According to DFT-LDA, P21/c ZrO2 with 6.25% of the cations replaced by Sc and 6.25% by Nb (zero pressure, one Zr28Sc2Nb2O64 SQS) (remark: not checked against measurements) has a mean high-frequency relative permittivity of 5.40.
At the HSE06 on r2SCAN geometries level, an O atom (bonded to 1 In, 1 Ga and 1 Zn; 3.03 Å from the defect) at interstitial H (charge -1; as a hydroxyl; nearest metals Ga at 2.4 Å, In at 2.6 Å, In at 2.8 Å, Ga at 2.8 Å and In at 2.8 Å) in reduced-density amorphous InGaZnO4 (ρ = 5.53 g cm⁻³) (remark: such values missed their lab check; a learned potential made the glass; the structure isn't a minimum in HSE06; metals trap two of the electrons, and in HSE06 such forms are almost never as stable as charge +1; includes a lasting rearrangement of the glass) shows an electric quadrupole coupling constant C_Q of the O-17 nucleus of 5.59 MHz.
According to RPBE on r2SCAN geometries, a Li dopant on a Si site (Li_Si) in tetragonal MoSi2 [I4/mmm] (rich limits from the elemental reference phases or the onset of spontaneous vacancy formation, neglecting secondary compound phases) (remark: not checked against measurements; may not be converged with the cell's size) has a defect formation energy of dissolved Li, Mo-rich chemical potentials, bulk Li reference of 0.18 eV and a defect formation energy of dissolved Li, Si-rich chemical potentials, bulk Li reference of 0.87 eV.
According to HSE06 + a hydrogenic model with r2SCAN's band mass, a W dopant on a Ti site (W_Ti) in cubic SrTiO3 [Pm-3m] (remark: spin-orbit coupling matters here, and is left out; less sure for a partly filled d or f shell; the host's gap is unsure) has a (2+/1+) thermodynamic transition level above the valence band edge of 3.33 eV, a (2+/1+) thermodynamic transition level below the conduction band edge of 0.00 eV, a (1+/0) thermodynamic transition level above the valence band edge of 3.33 eV and a (1+/0) thermodynamic transition level below the conduction band edge of 0.00 eV.
At the rev-vdW-DF2 level, Al(CH3)BrCl* dissociation to AlBrCl* + CH3* on Al3Ta(110)-Al (remark: the saddle has no imaginary mode on a rigid slab) shows a d_TS(Al-C), breaking bond of 3.57 Å, a Bader charge on the adsorbate in the transition state (net) of -1.29 e and a zero-point energy contribution to the forward activation barrier of -0.03 eV.
At the ωB97X-D3(BJ) level, gaseous Lu(OH)2⁻ (singlet, anion of: dihydroxolutetium) shows a ZPVE of 0.615 eV, a lowest harmonic vibrational wavenumber of 88 cm-1 and a maximum harmonic vibrational wavenumber of 4016 cm-1.
At the HSE06-D3(BJ)//r2SCAN+rVV10 level, the etch step (*N)SiF3 + PF5(g) → *N(PF4) + SiF4(g) (PF5 breaking the last Si-N back bond; once the site has reacted with 2 HF; the site also has a dative bond) on β-Si3N4(0001) terminated with 6.0 NH2/nm² and 6.0 NH/nm² (surface unit cell of 1.50 nm²) (remark: not checked against measurements; other bonds change too; the by-product is still bonded; the reference surface relaxed to a lower form) shows a ΔE from separated reactants to adsorbed products, prior to desorption of 0.05 eV and a reaction energy of the product desorption step of -0.05 eV.
At the PBEsol ΔSCF on r2SCAN+rVV10 geometries level, a C atom (in C8H19MoN2; bonded to N and 3 C; one of 2 alike) of the adsorbed product of the step O-Mo(NtBu)2(NMe2)* → O-MoH(NtBu)2* + MeN=CH2 (earlier: Mo(NtBu)2(NMe2)2 binds at O-H and loses NMe2 as HNMe2) on hydroxylated α-cristobalite SiO2(101) (single silanols, 4.9 OH/nm²) (coverage = 0.61/nm2) (remark: not checked against measurements; the product may have lower forms) shows a core-level C 1s binding-energy shift (relative to C bonded to N and 3 C in gaseous Mo(NtBu)2(NMe2)2) of 0.15 eV.
According to HSE06 on r2SCAN geometries, an O atom (neighbours Ga at 1.87 Å (which has 4 O), Ga at 1.89 Å (3 O), Zn at 2.01 Å (5 O); 3.03 Å from the defect) at an O vacancy holding one H (charge 0; as H on metal; the missing O was bonded to 1 Ga and 3 Zn; nearest metals Zn at 1.7 Å, Zn at 2.0 Å, Ga at 2.2 Å, Zn at 2.7 Å and Ga at 3.3 Å) in amorphous Ga-Zn oxide (Ga:Zn = 1:1) (remark: a learned potential made the glass; this form is never the stable one in HSE06) has a s-projected atomic spin population (PAW sphere) of 0.012 electrons and a p contribution to the atom's net spin in its projector augmented-wave (PAW) sphere of 0.114 electrons.
According to ωB97M-V//ωB97X-D3(BJ), the H-loss channel forming IrO2⁻ in DEA to gaseous IrO2H (remark: not checked against measurements) has a thermochemical onset at 0 K of -0.10 eV.
According to B3LYP-D4/C-PCM, the second transition state in the aqueous cleavage of the Y-O bond of Y(OH)2(H2O)-OY(OH)2(H2O) (a cluster model of Y2O3) by H3PO4 (3 further explicit waters, etchant at 1 mol/L, a path on which the metal first binds the new group; at this point: H transfer) has an Y–O distance to the leaving group of 2.258 Å and an abs(ν_imag) of 802 cm-1.
According to rev-vdW-DF2//r2SCAN+rVV10, HF/a-HfO2 at 6.7 HF adsorbed per nm², with 6.7 OH per nm² before adsorption (surface unit cell of 1.20 nm²) (remark: a rebuilt layer, which a real surface needn't reach; one patch of a glass that a learned potential made) has a ΔV_vac relative to the unmodified surface, referenced to the bulk-like potential in the slab interior of 0.80 eV.